Simulation summary

formula; system; method; remark; result
SiH3N(CH3)2 adsorbed at 2.9 CH2CHCH2 nm⁻² precoverage on the Ni-terminated δ-Ni2Si(100) surface (axes b<a<c); periodic surface cell of 1.05 square nanometres; rev-vdW-DF2; "the layer rearranges into a higher form than its reference, and a lower one may exist; it may split as it lands"; "d_min(Si–Ni), adsorbate Si to surface Ni 2.28 Å; d_min(H–Ni), adsorbate H to surface Ni 1.56 Å; d(C–N) in the adsorbate 1.46 Å; d(N–Si) in the adsorbate 1.75 Å; largest Si-H bond length inside the adsorbate 1.76 Å"
OH/H-terminated GaN(10-10) (OH on every top Ga, H on every top N) with 4.1 HCl nm⁻² adsorbed; reaction HCl(g) → HCl(surface, split or whole), in-plane supercell area: 0.99 nm2; HSE06//r2SCAN+rVV10; "not checked against measurements; a rebuilt layer, which a real surface needn't reach"; "average reaction energy from zero to this coverage -0.97 eV; average ΔE of reaction over the coverage range from 2.0 per nm² to the present coverage -1.00 eV"
Mn at the coincidence interface of Rh(111) with N-terminated wurtzite AlN(000-1); most stable site, one solute atom per 0.75 nm², matched at 4:3 surface cells, rotated by 30°, AlN strained by -0.1% and -0.1%; DFT (r2SCAN); an idealized interface, with no sites tried inside the AlN; "shortest Mn-N distance from the solute 2.52 Å; shortest Mn-Rh distance from the solute 2.57 Å; shortest Mn-Al distance from the solute 2.98 Å; Q_Bader(Mn solute) 1.04 e; Hirshfeld-partitioned magnetic moment of solute Mn 3.98 μB; Voronoi atomic volume of segregated Mn 13.5 Å3"
hydroxylated wurtzite ZnO(0001), with 5.6 bridging OH per nm²; ordered monolayer of the aminosilane C14H16F17NSi (O-H* + R-SiMe2(NMe2) → O-SiMe2R* + HNMe2, R = 1H,1H,2H,2H-perfluorodecyl); r2SCAN+rVV10 on rev-vdW-DF2 geometries; "this kind of calculation missed its lab check; the polar slab has an unscreened field"; coverage Γ with the lowest energy per adsorbed molecule (2.22 or 2.77) 2.77 molecules/nm²
SiO2 on the polar faces of Al0.25Ga0.75N; "N atom (bonded to 1 H at 1.02 Å and 3 Ga at 1.92 to 1.93 Å; 0.5 Å from the defect's centre; 0.9 Å into the Al0.25Ga0.75N from the interface at the N face (000-1) of Al0.25Ga0.75N) at an N dangling bond (backed by three Ga) with added H (charge +1; spin moment 1 μB; 0.4 Å into the Al0.25Ga0.75N from the interface at the N face (000-1) of Al0.25Ga0.75N) in a stack"; hybrid DFT (HSE06); "one small model of the interface; its carriers may lie in a trap of the stack's own"; IAO partial charge on N in the ground state -0.82 e
bare Mo(110); "surface Mo atom (bonded to 10 Mo, and to 2 O of the adsorbate; 0.2 Å above the adsorbate-free surface's top heavy atom) beside intact adsorbed Ru(acac)3, coverage 0.65 per nm²"; r2SCAN ΔSCF on r2SCAN+rVV10 geometries; "its lab check passed, but had no case like this; partly dissociated, with a bond stretched by over 18%; at best metastable, as a reacted form is lower"; "Mo 3d5/2 core-level binding energy relative to EF (calibrated against one experimental peak) 228.02 eV; Mo 3d5/2 core-level shift with respect to the substrate line 0.12 eV; Mo 3d5/2 XPS shift due to initial-state effects, measured from the substrate's own peak 0.34 eV; core-hole screening contribution to the Mo 3d5/2 BE shift relative to the substrate signal -0.22 eV"
β-Si3N4(0001) with 6.0 NH2 and 6.0 NH per nm², then modified (added HF: 1.3 per nm²); recoil ejection of H from the surface, kick along the outward normal to the H atom and not to its ligands, which has 1 H-F bond to the surface or its ligands and lies 1.54 Å below the highest atom, 1.50 nm² cell at 0 K; r2SCAN molecular dynamics; not checked against measurements; "outward E_kin of H after escape (estimate for 7.174 eV recoil) 0.48 eV; outward E_kin of H after escape (estimate for 7.888 eV recoil) 1.57 eV"
bare θ-TaN(0001), ending in Ta; ordered monolayer of the phosphonic acid C18H39O3P (R-PO(OH)2 → RPO3H* + ½ H2, R = octadecyl), 3.36 molecules per nm², 1 per cell; rev-vdW-DF2; "this kind of calculation missed its lab check; such changes were mostly too negative; a packing that reacted further is lower, so the layer may not last"; overlayer-induced change in work function ΔW -3.03 eV